[r2SCAN meta-GGA] hexagonal elemental ruthenium in P63/mmc, No. 194, interstitial-substitutional N-P pair (P on the Ru site), supercell with 96 lattice sites (remark: not checked against measurements; the interaction reaches far, so further shells and periodic images may matter; only an order of magnitude, with no vibrational entropy): base-10 logarithm of the mass-action constant for pair formation at 100 °C (dilute solution, concentrations per host atom) = 15.9, base-10 logarithm of the mass-action constant for pair formation at 400 °C (dilute solution, concentrations per host atom) = 8.9
[RPBE on rescaled r²SCAN geometries] cubic elemental rhodium in Fm-3m, No. 225, interstitial C paired with Ti substituting for Rh, supercell with 108 lattice sites (remark: not checked against measurements; only an order of magnitude, with no vibrational entropy): base-10 logarithm of the mass-action constant for pair formation at 100 °C (dilute solution, concentrations per host atom) = 2.4, base-10 logarithm of the mass-action constant for pair formation at 400 °C (dilute solution, concentrations per host atom) = 2.0
[RPBE on rescaled r²SCAN geometries] cubic iridium in Fm-3m, No. 225, Ru on one Ir site paired with O displaced from the center of a second, vacant Ir site, supercell with 108 lattice sites (remark: not checked against measurements; may include binding to the vacancy beside O; only an order of magnitude, with no vibrational entropy): base-10 logarithm of the mass-action constant for pair formation at 100 °C (dilute solution, concentrations per host atom) = 3.4, base-10 logarithm of the mass-action constant for pair formation at 400 °C (dilute solution, concentrations per host atom) = 2.1
[r2SCAN meta-GGA] Co in Fm-3m, C-N pair (interstitial C and interstitial N), 108-site supercell (remark: not checked against measurements; r2SCAN overstates cobalt's moment; only an order of magnitude, with no vibrational entropy): base-10 logarithm of the mass-action constant for pair formation at 100 °C (dilute solution, concentrations per host atom) = 3.6, base-10 logarithm of the mass-action constant for pair formation at 400 °C (dilute solution, concentrations per host atom) = 2.5
[r2SCAN meta-GGA] orthorhombic nickel monosilicide in Pnma, No. 62, Al_Si–N_Ni pair with N off-center, isostructural with MnP, 96 atomic sites per supercell (remark: not checked against measurements; may include binding to the vacancy beside N; the interaction reaches far, so further shells and periodic images may matter; only an order of magnitude, with no vibrational entropy): base-10 logarithm of the mass-action constant for pair formation at 100 °C (dilute solution, concentrations per host atom) = 5.9, base-10 logarithm of the mass-action constant for pair formation at 400 °C (dilute solution, concentrations per host atom) = 3.6
[r2SCAN meta-GGA] Mo in Im-3m, B-H pair (interstitial B and interstitial H), 108-site supercell (remark: not checked against measurements; only an order of magnitude, with no vibrational entropy): base-10 logarithm of the mass-action constant for pair formation at 100 °C (dilute solution, concentrations per host atom) = 1.8, base-10 logarithm of the mass-action constant for pair formation at 400 °C (dilute solution, concentrations per host atom) = 1.3
[PBEsol on rescaled r²SCAN geometries] cubic copper in Fm-3m, No. 225, pair of substitutional Mn and P atoms on the Cu sublattice, supercell with 108 lattice sites (remark: not checked against measurements; only an order of magnitude, with no vibrational entropy): base-10 logarithm of the mass-action constant for pair formation at 100 °C (dilute solution, concentrations per host atom) = 2.7, base-10 logarithm of the mass-action constant for pair formation at 400 °C (dilute solution, concentrations per host atom) = 2.1